Computed values

At the r²SCAN+rVV10 level, zirconium pyrophosphate (ZrP2O7) in Pnnm, no. 58 shows a depth of the in-gap state of the self-trapped hole of 2.40 eV and a self-trapping energy EST of a hole of 0.889 eV.
According to r²SCAN+rVV10, CaTe8Y6 in Fm-3m, no. 225 has an elongation of the equilibrium crystal habit of 1, a Wulff shape flatness of 1, an average surface energy of the equilibrium crystal shape of 0.556 J m⁻² and a formation energy ΔEf for a 5 nm crystallite of -1.505 eV atom⁻¹.
At the a hydrogen-like model (on r²SCAN's band mass) level, a V_Ag center in Ag3S4Sb in Pmn21, no. 31 (remark: a hydrogen-like estimate) shows an acceptor ionization energy ΔEA from the valence band edge of 0.09 eV and an ionization energy of the deepest defect level, measured from the nearer band edge of 0.09 eV.
At the r2SCAN level, the (100) surface of Ba4ZnO in Cmcm shows an adsorption energy of intact H2 (r²SCAN) of -0.09 eV.
At the r2SCAN level, DyCuW2O8 in P2/c (remark: 4f levels left out) shows a calculated E_gap of 1.11 eV.
At the r2SCAN level, Ge6Mn6Sm in P6/mmm, no. 191 shows a mass per unit volume of 7.90 g/cm³, a decomposition energy (negative if stable) of 68 meV/atom and a N(EF) of 0.30 per eV per atom.
At the r²SCANh level, CrHf7O32Zn16 in C2/m, no. 12 shows an enthalpy of formation of -2.43 eV atom⁻¹.
At the r2SCAN level, the Dy5S5Si (10-1) surface in Cm, no. 8 shows an adsorption energy of intact NH3 (r²SCAN) of -1.06 eV.